Compound; Space group; Case; Theory; Remark; Isotropic component of the ⁹¹Zr hyperfine tensor [MHz]
monoclinic ZrO2; P21/c, monoclinic; copper incorporated on the zirconium sublattice, charge -2, spin 1/2, about C1 symmetry, nucleus: Zr with 7 O at 2.01 to 2.31 Å, 3.6 Å from the atom with the most spin; hybrid DFT (HSE06); "hardly checked against measurements for such a metal; the isotropic part is numerically unsure by about 3 MHz; the isotropic part lacks core polarization"; -5.43